DFT results

Within DFT-HSE06, an interfacial N dangling bond backed by three Ga, with F added, in SiO2 on the polar faces of GaN (1.1 Å into the GaN from interface 2, the N face, (000-1), of GaN against SiO2) (remark: one site in one model; the site was built around H, so may be tight; a lower structure may be missing; not checked against measurements) is found to have a binding energy of F (positive for bound) referenced to the F interstitial 4.9 Å deep in GaN, E_F at midgap of GaN of 1.65 eV.